Calculated properties

We ran PBE+U on orthorhombic Ba4Co6SeO16 (Fmm2, #42) and found that its largest local magnetic moment (spin contribution) is 2.940 μB. We ran HSE06 on orthorhombic Ca2Cr2O5 (Pbam, #55) (biaxially strained by +2% in the (001) plane) (remark: not the ground state) and found that its largest local magnetic moment (spin contribution) is 2.836 μB. When monoclinic MnSb2S4 (C2/m) (-1.5% biaxial strain in the (001) plane) is calculated with r²SCAN+rVV10, the largest local magnetic moment (spin contribution) is 4.375 μB, the elastic strain energy is 2.733 meV per atom and the mean in-plane stress (negative in compression) is -1.264 GPa. We ran WC on rhombohedral MnO (manganese(II) oxide) (R-3m, #166) and found that its largest local magnetic moment (spin contribution) is 4.161 μB. When it is measured, the ordered moment is 4.7 μB (NaCl type, rhombohedrally distorted, for Mn). We ran PBEsol+U on tetragonal CaMnF4 (I4/mcm, #140) and found that its largest local magnetic moment (spin contribution) is 4.725 μB. When a free-standing 2D crystal of V2Se3Te (at the lattice parameters of Mo2Se3Te) is calculated with HSE06 (remark: doubtful: the run may have ended in a false, metastable or unconverged electronic or spin state), the largest local magnetic moment (spin contribution) is 1.488 μB. We ran rev-vdW-DF2 on cubic cobalt(II,III) oxide (P = 8 GPa) and found that its largest local magnetic moment (spin contribution) is 2.259 μB. Experimentally, Co3O4 (spinel, Fd-3m) has an ordered moment of 3.26 μB (for Co, 4.2 K, Co2+ on tetrahedral A sites). When Rb2NiF5 (Cmcm) is calculated with PBE+U, the largest local magnetic moment (spin contribution) is 1.010 μB.